Computed values

VFe₆Sn (No. 123) by r2SCAN => μ_0M_s 1.47 T, degree of spin polarisation at the Fermi energy -44 %
Ba6N3ClF2 (P-3m1) by r²SCAN+rVV10 => shortest Ba–N distance 2.75 Å, shortest Ba–F distance 2.91 Å, shortest Ba–Cl distance 3.30 Å